DFT results

According to r²SCAN, monoclinic WIr2Pt4 (C2/m, No. 12) has an elastic constant C46 of 4.4 GPa.
According to r²SCAN, rhombohedral MgZr6O12 (R-3, No. 148) has a mean Mg Bader volume of 4.6 Å³, a mean Zr Bader volume of 10.7 Å³ and a mean O Bader volume of 12.9 Å³.